Computed values

We ran r²SCAN+rVV10//rev-vdW-DF2 on the reaction Al(CH3)3* → Al(CH3)2* + CH3* on Al-terminated θ-CuAl2(001) precovered with 2.2 Me-amd per nm² (1.83 nm² cell, Me-amd: N,N'-dimethylacetamidinate) (remark: the same calculation in rev-vdW-DF2 missed its lab check on clean surfaces' barriers; the layer has a lower arrangement that the search missed) and found that its activation barrier from the adsorbed reactant is 0.43 eV, its reverse activation barrier from the separately adsorbed products is 0.59 eV and its energy of the transition state relative to the gas-phase reactant is -0.82 eV.

When CO_ad → C$_{ad}$ + O_ad on Al/Co-terminated CoAl(110) is calculated with harmonic transition-state theory on RPBE//rev-vdW-DF2, the log10 of the backward rate constant in s⁻¹ (300 °C, per site at unit coverages) is 0.2.

We ran r²SCAN+rVV10 on a bilayer of WSiGeN4 (N-Si-N-W-N-Ge-N from the bottom) in AbBcBbA BcCaCcB stacking (site letters run upward through the stack, cations lowercase and anions uppercase) (remark: not checked against measurements) and found that its calculated band gap is 1.40 eV.

We ran r²SCAN+rVV10//rev-vdW-DF2 on the surface reaction SiF$_2$N(CH$_3$)$_2$_ads → N(CH$_3$)$_2$_ads + SiF$_2$_ads at the Si/Ti-terminated (0001) surface of Ti$_5$Si$_3$ (remark: not checked against measurements; run without spin, with rev-vdW-DF2's change with spin added; the program warned about an electronic state) and found that its reaction energy (each species adsorbed separately) is -0.01 eV.